First-principles data

BP (F-43m) with Se on 6.25% of the P sites (2.7×10²¹ cm⁻³) (periodic array of neutral dopants, at the undoped r2SCAN lattice, no spin-orbit coupling) was studied in LAK on r2SCAN geometries (remark: not checked against measurements), where its number of free electrons per dopant atom equals 1.
Within HSE06 + Boltzmann transport with a constant mean free path, Ti2Ni-type Mg₂Pd (structure optimized with r2SCAN) (remark: the same calculation in r2SCAN missed its lab check) is found to have a normal Hall coefficient at 295 K (low field, negative for n-type conduction) of -0.757 ×10⁻¹⁰ m³/C.
A C atom (bonded to 3 H and C) of intact adsorbed EtOH on Si₀.₅Ge₀.₅(100)-p(2×2) (clean, asymmetric-dimer model) (adsorbate coverage of 0.82 per nm²) was studied in r2SCAN ΔSCF on r2SCAN+rVV10 geometries (remark: one random arrangement of the alloy), where its E_B(C 1s) (adsorbate-free surface E_vac = 0, calibrated to one experimental line) equals 290.76 eV.
Within optB88-vdW//rev-vdW-DF2, Al(N(CH3)2)Cl2 adsorbed on Al/Cu-terminated θ-CuAl2(101) (remark: the same calculation in rev-vdW-DF2 missed its lab check) is found to have a ΔE_ads (negative for stable adsorption) of -2.20 eV and a formation energy relative to Al(s), CH₄(g), NH₃(g), HCl(g) and H₂(g) of -3.04 eV.
Within HSE06 on r2SCAN geometries, an In atom (bonded to 6 O; 3.64 Å from the defect) at an O vacancy (charge 0; the missing O was bonded to 1 In, 1 Ga and 1 Zn; nearest metals Zn at 2.1 Å, In at 2.3 Å, Ga at 2.5 Å, Ga at 2.6 Å and Zn at 3.2 Å) in amorphous In-Ga-Zn oxide (In:Ga:Zn = 3:2:1) (remark: such values missed their lab check, which had only other elements; a learned potential made the glass) is found to have a C_Q(¹¹⁵In) of 226 MHz.
Within ωB97M-V//ωB97X-D3(BJ), gaseous SbMePh (name: methyl(phenyl)antimony) (remark: not checked against measurements) is found to have an EA_ad of 1.21 eV.
the elementary step SiH₄* → SiH₃* + H* on the Si termination of Mo₃Si(110) at 17.7 nm⁻² F precoverage (lateral cell area: 1.35 nm²) was studied in RPBE//rev-vdW-DF2 (remark: the barrier may be too high, as the path starts above the reactants' lowest state; the surface itself rearranges; the layer rearranges into a higher form than its reference, and a lower one may exist; it binds differently on the clean surface), where its transition-state energy relative to that on the clean surface, both referenced to the gas phase equals 3.71 eV.
The complex formed by H in an interstitial position and Si-site Al in hafnon (HfO₄Si) (charge +1, spin 1/2, about C1 symmetry, nucleus: Hf with 8 O at 2.05 to 2.31 Å, 2.2 Å from the atom with the most spin) was studied in DD-PBE0 on HSE06 geometries (remark: the isotropic part lacks core polarization), where its isotropic hyperfine coupling constant of ¹⁷⁷Hf equals -13.9 MHz and its ¹⁷⁷Hf anisotropic hyperfine parameter b (A∥ = a + 2b) equals -0.80 MHz.